Crystal  Space group  Case  Theory  Remark  Result
WMoSe4  P-6m2  +1.5% biaxial strain in the (0001) plane  GFN1-xTB (tight binding)  -  energy relative to the unstrained cell 4.757 meV/atom; mean in-plane stress, positive in tension 2.537 GPa
As1 In3 P2  #9  uniaxial [001] strain of +0.5%  GGA-PBEsol  -  energy relative to the unstrained cell 0.143 meV/atom; uniaxial stress, positive in tension 0.410 GPa
Co3Ir  Pmm2  +3% biaxial strain in the (001) plane  GGA-PBE  doubtful  energy relative to the unstrained cell 25.07 meV/atom
ordered Hf0.5Zr0.5SeTe  -  2D form, biaxial in-plane strain ε = +3.6%  GGA-PBE  -  energy relative to the unstrained cell 18.82 meV/atom; mean in-plane stress, positive in tension 1.901 N/m
ordered InSe0.5S0.5  #164  biaxially strained by +1% in the (0001) plane  MACE-MPA-0+D3(BJ) (machine-learned potential)  -  energy relative to the unstrained cell 1.668 meV/atom; mean in-plane stress, positive in tension 0.908 GPa
ordered NaMnAs0.5Sb0.5  #99  uniaxial [110] strain of -1.2%  PET-OMat-S (machine-learned potential)  doubtful: it relaxed to a cell whose proportions differ from the given one's by over 8%  energy relative to the unstrained cell 0.544 meV/atom; uniaxial stress, positive in tension -0.741 GPa
Cu1 Fe1 Pt2  #47  uniaxial [010] strain of +2%  CHGNet 0.3.0 (machine-learned potential)  -  energy relative to the unstrained cell 0.751 meV/atom; uniaxial stress, positive in tension 0.924 GPa
ordered PbS0.75Se0.25  #166  shear strain of +4.5% between the [1-100] and [0001] directions  PET-OMAD-S (machine-learned potential)  -  energy relative to the unstrained cell 7.157 meV/atom; shear stress 1.902 GPa
InGaZnO4  R3m  +2.4% biaxial strain in the (0001) plane, other dimensions held  PET-OMAD-S (machine-learned potential)  -  energy relative to the unstrained cell 15.05 meV/atom; mean in-plane stress, positive in tension 8.076 GPa
HgZnTe2  P-4m2  -2.25% uniaxial strain along [110], other dimensions held  Stillinger-Weber (force field)  -  energy relative to the unstrained cell 3.245 meV/atom; uniaxial stress, positive in tension -1.500 GPa
TiSiO4  P2  -1.2% uniaxial strain along [010]  rigid-ion Morse (force field)  -  energy relative to the unstrained cell 0.628 meV/atom; uniaxial stress, positive in tension -1.017 GPa
ordered Sn0.5GeSi1.5N4  #6  biaxially strained by +3.6% in the (001) plane  PET-OMAD-S (machine-learned potential)  -  energy relative to the unstrained cell 23.65 meV/atom; mean in-plane stress, positive in tension 8.800 GPa
N2 Si1 Zn1  #156  biaxially strained by +3.6% in the (0001) plane  LDA  -  energy relative to the unstrained cell 32.10 meV/atom; mean in-plane stress, positive in tension 13.24 GPa
ordered GaP0.4As0.4Sb0.2  #8  biaxially strained by -1% in the (001) plane  GGA-PBEsol  -  energy relative to the unstrained cell 2.090 meV/atom; mean in-plane stress, positive in tension -1.381 GPa
β-SiC  -  biaxially strained by +2% in the (001) plane  PET-OMat-S (machine-learned potential)  -  energy relative to the unstrained cell 10.58 meV/atom; mean in-plane stress, positive in tension 7.860 GPa
Co1 Ni1 O6 Ti2  #146  uniaxial [0001] strain of +3.6%  rigid-ion Morse (force field)  not the ground state  energy relative to the unstrained cell 9.861 meV/atom; uniaxial stress, positive in tension 8.246 GPa